formula & space group & system & method & remark & result \\
\hline
CsCl-type CoSi & Pm-3m, No. 221 & Li_Si defect, 1-in-16 replacement & r2SCAN+rVV10 & doubtful & substitution energy -1.74 eV \\
tetragonal RuGeSi & P4/nmm, No. 129 & (0 0 1) surface plane, 16.1 Å thin film & DFT-LDA & - & density of states within about 0.2 eV of the Fermi level 0.399 states/eV per atom \\
orthorhombic LiCN & Pnma, No. 62 & - & DFT-LDA & - & computed widest gap near the Fermi level 5.551 eV; computed gap between filled and empty levels 5.551 eV \\
rhombohedral In2Al2BAs5 & R3m, No. 160 & Ge_In defect (site 2 of 2), 1-in-8 replacement & mBEEF & doubtful: it includes the strain energy of another functional's geometry & substitution energy 0.88 eV \\
cubic NiGe2 & Fm-3m, No. 225 & - & GGA-PBEsol & - & bulk modulus 126 GPa \\
monoclinic CsPdTe & C2/m, No. 12 & - & AM05 & - & density of states within about 0.4 eV of the Fermi level 0.488 states/eV per atom \\
cubic SrRhAs & P2_13, No. 198 & (0 0 1) surface plane, 13.0 Å thin film & optB88-vdW & - & density of states within about 0.2 eV of the Fermi level 0.521 states/eV per atom \\
La2PtAs2 & P63/mmc & Bi substituting for As (6-fold site), 1 in 12 & r2SCAN+D3(BJ) & - & density of states within about 0.4 eV of the Fermi level 0.184 states/eV per atom \\